Calculated properties

[r²SCAN] Bi2NdNa3S6 (space group C2/m): energy separation ΔE to the next valence band = 0.33 eV